DFT results

compound & space group & method & result \\
\hline
CrSiO₅ & Cmc2₁, orthorhombic & r2SCAN+rVV10 & volume 14.2 Å3/atom \\
LiCu₂VSe₄ & P4̄2m, tetragonal & r2SCAN+rVV10 & ΔH_f -0.72 eV/atom \\